DFT results

Rb2O2 (Immm) by DFT (r2SCAN) → magnetic moment 0.00 μB per atom
La6WO12 (R-3) by DFT (r2SCAN) → enthalpy of formation -3.50 eV atom⁻¹; vs experiment: La6WO12 (phase not stated): formation enthalpy -6412 kJ/mol, or -3.4977 eV/atom
SrNb2O3(PO4)2 (R32) by DFT (r2SCAN) → magnetic moment 0.00 μB per atom
CdI (C2/m) by DFT (r2SCAN) → high-frequency dielectric constant ε_∞ (r2SCAN) 5.12